MnSe in R-3m, I-on-Se substitution (ISe), 1 of 14 replaced / DFT (PBEsol) (remark: doubtful) / net magnetic moment of the simulation cell (spin only): 0.001 μ_B / highest spin magnetic moment among all atomic sites: 3.944 μ_B
Li2ZnCl4 in I41/amd, S substituting for Cl, 1 in 16 / optB88-vdW (remark: doubtful) / net magnetic moment of the simulation cell (spin only): 1 μ_B / highest spin magnetic moment among all atomic sites: 0.775 μ_B
LuScSi2O7 in C2, Cl substituting for O (site 3 of 4), 1 in 21 / DFT (PBEsol) / net magnetic moment of the simulation cell (spin only): 1 μ_B / highest spin magnetic moment among all atomic sites: 0.192 μ_B
GaIn5N6 in P31m, Hg-on-In substitution (HgIn) (site 2 of 2), 1 of 15 replaced / HSE06 hybrid DFT (remark: doubtful) / net magnetic moment of the simulation cell (spin only): 0.250 μ_B / highest spin magnetic moment among all atomic sites: 0.054 μ_B